First-principles data

* (001)-oriented GeV2O6 surface (No. 2), O termination above V: DFT (r2SCAN) shift of the outer O atoms toward the vacuum, relative to the slab midplane -0.01 Å
* (110)-oriented ordered Ba0.25Sr0.75S surface (No. 123), BaSr3S4 termination above BaSr3S4: r2SCAN+rVV10 shift of the outer Ba atoms toward the vacuum, relative to the slab midplane 0.19 Å, shift of the outer Sr atoms toward the vacuum, relative to the slab midplane -0.16 Å
* (10-10)-oriented NdMgPt surface (No. 189), Nd termination above Pt: DFT (r2SCAN) shift of the outer Nd atoms toward the vacuum, relative to the slab midplane -0.14 Å
* (010)-oriented Cr2C surface (No. 60), C termination above 2 Cr: DFT (r2SCAN) shift of the outer C atoms toward the vacuum, relative to the slab midplane -0.09 Å